{"compound": "gaseous AsH(NEtMe)2", "system": "name: bis(ethylmethylamino)arsine", "method": "CCSD(T)//ωB97X-D3(BJ)", "remark": "not checked against measurements; the ion is at best metastable", "adiabatic electron affinity E_ea [eV]": -0.49, "vertical electron detachment energy of the anion [eV]": 0.89}
{"compound": "gaseous Ta(O)Me", "system": "name: methyloxotantalum", "method": "ωB97M-V//ωB97X-D3(BJ)", "remark": "not checked against measurements; spin-contaminated; lacks much of the ion's spin-orbit lowering", "adiabatic electron affinity E_ea [eV]": 1.25}
{"compound": "gaseous AgCl", "system": "name: silver monochloride", "method": "CCSD(T)//ωB97X-D3(BJ)", "adiabatic electron affinity E_ea [eV]": 1.55}
{"compound": "gaseous HfCl2(hmds)", "system": "name: (bis(trimethylsilyl)amido)dichlorohafnium", "method": "ωB97M-V//ωB97X-D3(BJ)", "remark": "not checked against measurements", "adiabatic electron affinity E_ea [eV]": 1.04}